DFT results

| crystal | case | functional | Bader charge of N (one atom 3.4 Å from the defect's centre) [e] | Bader charge of Al (mean over 2 atoms 3.5 Å from the defect's centre) [e] | Bader charge of N (one atom 3.5 Å from the defect's centre) [e] | Bader charge of Al (mean over 4 atoms 4.1 Å from the defect's centre) [e] | Bader charge of Al (one atom 4.6 Å from the defect's centre) [e] |
|---|---|---|---|---|---|---|---|
| Al1 N1 | nearest-neighbor Si_Al–Sc_Al pair, net charge +1 e | r2SCAN | -2.40 | 2.40 | -2.25 | 2.40 | 2.40 |